Cs2ThI6 (Fm-3m); HSE06; a 12.29 Å; theoretical density 4.504 g cm⁻³; average nearest-neighbor distance 3.347 Å; mean nearest-neighbour (NN) separation for iodine 3.062 Å
Ag4Tl4S6TeSe (P1); MS1 (remark: doubtful: it includes the strain energy of another functional's geometry); mixing energy relative to Ag2Tl2S3Se and Ag2Tl2S3Te in the C2 structure 1.288 meV/atom
(010)-oriented Cr5NiS8 surface (P-1), thickness t = 10.3 Å; PBEsol+DMFT (remark: not the ground state); maximum dynamically screened moment of a d shell in the paramagnetic state 1.808 Bohr magnetons; max. d-shell μ_inst 2.470 Bohr magnetons
Mg3Ag2Al7 (R-3m); HSE06; DOS within ~0.4 eV of EF 0.286 states/eV per atom
Sc4Ir2Rh (R-3m); r²SCAN; formation energy from the elements -1.0 eV/atom
Mg2ZnNiO4 (Cmmm); SCAN (remark: not the ground state; doubtful: it includes the strain energy of another functional's geometry); mixing energy relative to Mg3NiO4 and Zn3NiO4 in the Cmmm structure -4.725 meV/atom
Hf4Co2Ni2Si5Ge3 (Cm); r²SCAN; average distance d_avg from Si to the 3 nearest atoms 2.340 Å; average distance d_avg from Ge to the 3 nearest atoms 2.447 Å
Rb2SrZn2Se2S2 (Cm); revTPSS (remark: doubtful: it includes the strain energy of another functional's geometry); mixing energy relative to Rb2SrZn2S4 and Rb2SrZn2Se4 in the C2/m structure 4.034 meV/atom
CdHg4SSe4 (Imm2), (010) surface, 8.6 Å film; HSE06; computed electronic band gap 1.4 eV
Pb6S5Te (P-3m1), substitutional Cl on the S site (site 2 of 3), 1 in every 15 substituted; HSE06; computed width of the largest electronic gap close to EF 0.840 eV; computed energy gap between occupied and unoccupied states 0.000 eV
Ga12Al6ON14As3 (P31m); r²SCAN; DOS within ~0.4 eV of EF 0.132 states/eV per atom
Pt2NiCu3, slab cut parallel to the (001) plane, film thickness ~11 Å, plane indexed on the ordered lattice; HSE06; computed electronic band gap 0.0 eV
Pd2AgZn (Fm-3m), neutral Zn vacancy, supercell of 32 atoms; r²SCAN; mean radial shift ⟨Δr⟩ of the defect's first neighbours (negative if inward) 0.013 Å; maximum host-atom displacement Δr_max 0.027 Å
MgZr2Pt2 (P4/mbm), neutral Pt vacancy, supercell size: 30 atoms, reference: pure elements; r²SCAN+SOC (remark: doubtful: it includes the strain energy of another functional's geometry); energy of formation 2.9 eV
HfTa7C8 (P2/m), neutral Ta vacancy (site 1 of 5), supercell size: 32 atoms, reference: pure elements; PBEsol; energy of formation 4.8 eV
Ga3AlN3P (R3m); PET-MAD-S 1.6+D3(BJ) (machine-learned potential); elastic constant C44 77.30 GPa; Voigt-Reuss-Hill Poisson ratio ν_VRH 0.257; hardness (Vickers, empirical estimate) 13.66 GPa